DFT results

formula  space group  case  method  result
monoclinic NbSnS₄  P2/m  -  MS-B86bl  mean density of states in a window of roughly ±0.2 eV centred on E_F 0.454 states/eV per atom
rock-salt YSe  -  +1.6% axial strain along [001] at fixed cross-section  HSE06  mean density of states in a window of roughly ±0.2 eV centred on E_F 0.454 states/eV per atom; mean Fermi speed 9.178 10⁵ m/s; strain energy 3.455 meV per atom; stress along the uniaxial loading direction (positive for tension) 2.924 GPa